## Cu4Zn2SnGeSe8 in #38
r²SCAN results
cell volume per atom: 22.5 Å3/atom

## Zr5Te4 in #87, Lu_Zr center (7-fold site), 1 in 15
HSE03 results
density of electronic states g(E) within roughly 0.4 eV on either side of the Fermi level: 0.579 states/eV per atom